Calculated properties

Calculations on the reaction MoH2(EtCp)2(g) + 9 CH3OH(g) → Mo(s) + 9 CO(g) + 14 CH4(g) with RPBE//rev-vdW-DF2 (remark: this method missed its lab check, putting depositions too far uphill) yield an electronic reaction energy of -3.26 eV, a reaction free energy with each gas at 1 bar (200 °C) of -13.24 eV, a reaction free energy with each gas at 1 bar (300 °C) of -15.05 eV and a reaction free energy with each gas at 1 bar (400 °C) of -16.84 eV.
With optB88-vdW//rev-vdW-DF2, we obtain for the reaction RhH(PF3)4(g) + 9/4 O2(g) → Rh(s) + 4 POF3(g) + 1/2 H2O(g) (remark: this method missed its lab check, putting depositions too far uphill) an electronic reaction energy of -10.40 eV, a reaction free energy with each gas at 1 bar (200 °C) of -10.94 eV, a reaction free energy with each gas at 1 bar (300 °C) of -11.07 eV and a reaction free energy with each gas at 1 bar (400 °C) of -11.18 eV.
With optB88-vdW//rev-vdW-DF2, we obtain for the reaction Ru(MeCp)2(g) + 12 (CH3)2NNH2(g) → Ru(s) + 12 CH3NCH2(g) + 12 HCN(g) + 19 H2(g) (remark: this method missed its lab check, putting depositions too far uphill) an electronic reaction energy of 20.34 eV, a reaction free energy with each gas at 1 bar (200 °C) of -6.28 eV, a reaction free energy with each gas at 1 bar (300 °C) of -10.65 eV and a reaction free energy with each gas at 1 bar (400 °C) of -15.09 eV.
Calculations on the reaction IrCp(CO)2(g) + 5/6 O3(g) → Ir(s) + 5/6 CpH(g) + 17/6 CO(g) + 5/6 O2(g) with r2SCAN+rVV10//rev-vdW-DF2 (remark: this method missed its lab check, putting depositions too far uphill) yield an electronic reaction energy of -0.86 eV, a reaction free energy with each gas at 1 bar (200 °C) of -2.91 eV, a reaction free energy with each gas at 1 bar (300 °C) of -3.31 eV and a reaction free energy with each gas at 1 bar (400 °C) of -3.69 eV.